| crystal | space group | case | functional | remark | highest optical phonon frequency at Γ [cm⁻¹] |
|---|---|---|---|---|---|
| Pb4Cd2Se5Te | P-3m1 | - | DFT (PBEsol) | without LO-TO splitting | 152 |
| ZnPd<sub>2</sub>In | P4/mmm | - | PET-OMat-S (machine-learned potential) | without LO-TO splitting | 172 |
| higher manganese silicide Mn<sub>4</sub>Si<sub>7</sub> | - | +1.6% uniaxial strain along [001] | DFT (r2SCAN) | without LO-TO splitting | 543 |
| CsKWBr<sub>6</sub> | F-43m | - | PET-OMat-S (machine-learned potential) | without LO-TO splitting | 200 |
| Pd<sub>6</sub>BiTe<sub>2</sub> | I4mm | - | PET-MAD-S 1.6 (machine-learned potential) | without LO-TO splitting | 196 |
| Ag<sub>3</sub>TlZrS<sub>4</sub> | P-43m | - | BEEF-vdW | without LO-TO splitting | 364 |
| CoPtPd<sub>2</sub> | Pmmm | - | hybrid DFT (HSE06) | without LO-TO splitting | 209 |
| Ta<sub>2</sub>HfGe<sub>3</sub>C<sub>6</sub> | P3m1 | - | MACE-MPA-0 (machine-learned potential) | without LO-TO splitting | 596 |
| Cs<sub>2</sub>PtC<sub>6</sub>N<sub>6</sub> | P-31m | - | DFT (PBEsol) | without LO-TO splitting | 2253 |
| Ti<sub>4</sub>MoIr<sub>3</sub> | I4/mmm | - | DFT (r2SCAN) | without LO-TO splitting | 350 |
| Sn<sub>2</sub>PtS<sub>6</sub> | C2/m | - | PET-OMat-S+D3(BJ) (machine-learned potential) | without LO-TO splitting | 337 |
| tetragonal yttrium oxyfluoride | - | on the lattice of PuOF | DFT (PBEsol) | without LO-TO splitting | 494 |
| Mn<sub>3</sub>Fe<sub>3</sub>PtNi | P4mm | - | PET-OMat-S (machine-learned potential) | without LO-TO splitting | 267 |
| Ba<sub>3</sub>SnTe<sub>4</sub> | Pmm2 | - | SevenNet-0 (machine-learned potential) | without LO-TO splitting | 113 |
| Fe7Si | I4/mmm | - | DFT-LDA | without LO-TO splitting | 367 |
| Y<sub>3</sub>Ni<sub>2</sub>Au<sub>3</sub> | P-62m | - | MACE-MPA-0 (machine-learned potential) | without LO-TO splitting | 148 |
| Ti<sub>3</sub>Rh<sub>6</sub>In<sub>2</sub>Sn | Immm | - | DFT (PBEsol) | without LO-TO splitting | 247 |
| CaCoPtSi<sub>2</sub> | I-4m2 | - | SevenNet-0 (machine-learned potential) | without LO-TO splitting | 353 |
| Co<sub>4</sub>PdMn | Cm | - | MACE-MPA-0 (machine-learned potential) | without LO-TO splitting | 217 |
| Cs<sub>2</sub>BaF<sub>4</sub> | I4/mmm | - | DFT (PBEsol) | without LO-TO splitting | 322 |
| Nb<sub>2</sub>Se<sub>5</sub> | Pmmn | - | rVV10 | without LO-TO splitting | 372 |
| Co<sub>2</sub>NiCuAl<sub>4</sub> | Pmm2 | - | MACE-MPA-0 (machine-learned potential) | without LO-TO splitting | 347 |
| TaVPd4Ni2 | C222 | - | PET-OMat-S (machine-learned potential) | without LO-TO splitting | 230 |
| ordered TaGa<sub>0.75</sub>Al<sub>0.25</sub> | Pmm2 | - | DFT (PBEsol) | without LO-TO splitting | 431 |